Simulation summary

trigonal GaSiIO6 (P312, #149)
functional: DFT (PBEsol)
formation energy: -1.3 eV/atom

orthorhombic VZn5 (Cmmm, #65)
functional: DFT (PBEsol)
Debye temperature (elastic): 387.8 K

rhombohedral RbIrSe2 (R-3m, #166), same cell size and shape as KIrSe2
functional: DFT-LDA
calculated Eg: 0.9 eV

orthorhombic In2AlSb3 (Cmc2_1, #36)
functional: r2SCAN meta-GGA
mass density: 5.199 g/cm3
⟨dNN⟩: 2.725 Å
length of lattice vector a: 13.58 Å
cell length b: 7.844 Å
cell parameter along the c axis: 7.457 Å
average first-shell bond length around the Sb site: 2.676 Å

TaV2SiC4 (P3m1), +2% biaxial strain in the (10-10) plane
functional: r2SCAN meta-GGA
volume: 12 A^3/atom

SrSO4 (I41/amd), on the lattice of CaSO4
functional: DFT-LDA
calculated Eg: 6.7 eV

orthorhombic Sc2InGaN4 (Amm2, #38), -3.6% [100] uniaxial strain
functional: r2SCAN meta-GGA
energy relative to the unstrained structure: 10.52 meV per atom
uniaxial stress (tension positive): -6.822 GPa

tetragonal YTi5Al4 (P4/mmm, #123)
functional: DFT-LDA
remark: doubtful: it includes the strain energy of another functional's geometry
formation energy: -0.2 eV/atom